DFT results

When trigonal Pd3H2 (P-3m1) is calculated with r²SCAN, the shear modulus is 33 GPa and the Young's modulus is 94 GPa.
When Rb3SmSb2 (Ibam) (no spin) is calculated with r2SCAN+rVV10, the volume is 46.0 Å³/atom.
When monoclinic KCuVOF5 (Cc) is calculated with r2SCAN+U, the volume is 14.7 Å³/atom.
When B20 MnSi (P213) is calculated with GGA-PBEsol, the shear modulus is 152 GPa and the Young's modulus is 368 GPa.
We ran r2SCAN+U on trigonal Sr4Ni3O9 (P321) and found that its calculated least direct gap is 1.69 eV.
We ran r²SCAN on orthorhombic LaCu5Si (Pnma) and found that its density is 7.75 g/cm³, its energy above competing phases is 68 meV/atom, its cohesive energy is 4.24 eV/atom and its states at Fermi level is 0.24 per eV per atom.
When monoclinic Nb2VS9 (P21/m) is calculated with r2SCAN+rVV10, the energy of formation is -0.91 eV/atom.
We ran r2SCAN+rVV10 on hexagonal GaF3 (P6322) and found that its calculated least direct gap is 6.17 eV. In experiments on GaF3 (R-3c), the band gap is 9.8 eV.
When orthorhombic In3MoO6 (Ibca) is calculated with r2SCAN+U, the net moment is 0.00 μB/atom.
When monoclinic YS2 (P21/c) is calculated with HSE, the calculated least direct gap is 3.42 eV.
We ran r2SCAN+U on hexagonal Zn2FeScO5 (P63/mmc) and found that its shear modulus is 59 GPa and its Young's modulus is 159 GPa.
We ran r2SCAN+rVV10 on rhombohedral PtIrBr7 (R-3) and found that its density is 6.47 g/cm³, its energy above competing phases is 7 meV/atom and its cohesive energy is 3.02 eV/atom.